HSE06 on r2SCAN geometries predicts that an O atom (bonded to 4 Zn; 3.18 Å from the defect) at an O vacancy (charge 0; the missing O was bonded to 1 Ga and 2 Zn; nearest metals Zn at 1.6 Å, Zn at 1.6 Å, Ga at 2.4 Å, Zn at 2.7 Å and Zn at 2.8 Å) in amorphous Ga-Zn mixed oxide with a molar Ga-to-Zn ratio of 1:5 (remark: such values missed their lab check; a learned potential made the glass; the sign means little, as η is near 1) has a C_Q(¹⁷O) of 2.51 MHz.
HSE06 on r2SCAN geometries gives an O atom (bonded to 2 Ga and 1 Zn; 2.86 Å from the defect) at an O vacancy with one H 2.9 Å away (charge -1; as H on metal; the missing O was bonded to 3 Ga; the metals nearest to the vacant site are Ga at 1.6 Å, Ga at 1.6 Å, Ga at 2.1 Å, Ga at 3.4 Å and Ga at 3.4 Å) in amorphous Ga-Zn oxide (Ga:Zn = 5:1) (remark: such values missed their lab check; a learned potential made the glass; metals trap two of the electrons) a C_Q(¹⁷O) of 5.79 MHz.
HSE06 on r2SCAN geometries predicts that an O atom (bonded to 1 Ga and 2 Zn; 3.27 Å from the defect) at an O vacancy holding one H (charge -1; as H on metal; the missing O was bonded to 1 Ga and 2 Zn; nearest metals Zn at 1.4 Å, Ga at 1.6 Å, Zn at 2.3 Å, Zn at 3.2 Å and Zn at 3.3 Å) in amorphous Ga-Zn mixed oxide with a molar Ga-to-Zn ratio of 1:2 (remark: such values missed their lab check; a learned potential made the glass; metals trap two of the electrons, and in HSE06 such forms are almost never as stable as charge +1) has a C_Q(¹⁷O) of 3.16 MHz.
r2SCAN meta-GGA predicts that an O atom (bonded to 3 In and 1 Zn at 1.99 to 2.35 Å) in amorphous oxide with a metal composition of In:Ga:Zn = 5:1:3 (non-defective cell, melt-quench realization 6) (remark: such values missed their lab check; a learned potential made the glass) has a C_Q(¹⁷O) of 2.97 MHz and an asymmetry parameter η of the electric field gradient tensor of 0.49.
HSE06 on r2SCAN geometries gives an O atom (bonded to 2 In and 2 Ga; 2.57 Å from the defect) at interstitial H (charge -1; as a hydroxyl; nearest metals Ga at 2.3 Å, In at 2.7 Å, In at 2.8 Å, In at 3.1 Å and Ga at 3.2 Å) in amorphous oxide with a metal composition of In:Ga:Zn = 2:3:1 (remark: such values missed their lab check; a learned potential made the glass; it may ionize in a larger cell; metals trap two of the electrons, and in HSE06 such forms are almost never as stable as charge +1) a C_Q(¹⁷O) of -3.68 MHz.
HSE06 on r2SCAN geometries gives an O atom (bonded to 2 In and 2 Zn; 3.92 Å from the defect) at interstitial H (charge -1; as H on metal; nearest metals Zn at 1.7 Å, Zn at 1.8 Å, In at 2.9 Å, Zn at 3.0 Å and Zn at 3.2 Å) in amorphous In-Zn mixed oxide with a molar In-to-Zn ratio of 1:2 (remark: such values missed their lab check; a learned potential made the glass; usually not the lowest form at this charge) a C_Q(¹⁷O) of -2.99 MHz.
r2SCAN meta-GGA predicts that an O atom (bonded to 3 In and 1 Ga at 1.89 to 2.30 Å) in amorphous In-Ga mixed oxide with a molar In-to-Ga ratio of 1:1 (non-defective cell, melt-quench realization 5) (remark: such values missed their lab check; a learned potential made the glass) has a C_Q(¹⁷O) of 2.30 MHz and an asymmetry parameter η of the electric field gradient tensor of 0.25.
HSE06 on r2SCAN geometries predicts that an O atom (bonded to 1 In and 2 Ga; 2.67 Å from the defect) at interstitial H (charge -1; as H on metal; nearest metals In at 1.8 Å, In at 2.0 Å, Ga at 2.8 Å, Ga at 2.8 Å and In at 3.2 Å) in amorphous In-Ga mixed oxide with a molar In-to-Ga ratio of 1:5 (remark: such values missed their lab check; a learned potential made the glass; usually not the lowest form at this charge; includes a lasting rearrangement of the glass) has a C_Q(¹⁷O) of 3.75 MHz.
r2SCAN meta-GGA gives an O atom (bonded to 1 In, 1 Ga and 2 Zn at 1.88 to 2.20 Å) in amorphous oxide with a metal composition of In:Ga:Zn = 2:1:3 (non-defective cell, melt-quench realization 4) (remark: such values missed their lab check; a learned potential made the glass) a C_Q(¹⁷O) of -3.09 MHz and an asymmetry parameter η of the electric field gradient tensor of 0.66.
r2SCAN meta-GGA predicts that an O atom (bonded to 2 Ga and 1 Zn at 1.79 to 1.94 Å) in amorphous Ga-Zn mixed oxide with a molar Ga-to-Zn ratio of 1:1 (non-defective cell, melt-quench realization 4) (remark: such values missed their lab check; a learned potential made the glass) has a C_Q(¹⁷O) of 5.46 MHz and an asymmetry parameter η of the electric field gradient tensor of 0.56.
LAK on r2SCAN geometries predicts that an O atom (bonded to 1 In and 2 Zn; 3.79 Å from the defect) at interstitial H (charge -1; as a hydroxyl; nearest metals Ga at 2.4 Å, Ga at 2.7 Å, Ga at 2.7 Å, Zn at 2.7 Å and Zn at 2.7 Å) in amorphous oxide with a metal composition of In:Ga:Zn = 1:3:2 (remark: such values missed their lab check; a learned potential made the glass; metals trap two of the electrons, and in HSE06 such forms are almost never as stable as charge +1; includes a lasting rearrangement of the glass) has a C_Q(¹⁷O) of 5.16 MHz.
HSE06 on r2SCAN geometries predicts that an O atom (bonded to 1 In and 2 Ga; 3.05 Å from the defect) at interstitial H (charge -1; as a hydroxyl; nearest metals Ga at 2.5 Å, In at 2.7 Å, In at 2.8 Å, In at 3.0 Å and In at 3.1 Å) in amorphous In-Ga mixed oxide with a molar In-to-Ga ratio of 2:1 (remark: such values missed their lab check; a learned potential made the glass; it may ionize in a larger cell; metals trap two of the electrons, and in HSE06 such forms are almost never as stable as charge +1; includes a lasting rearrangement of the glass) has a C_Q(¹⁷O) of 6.06 MHz.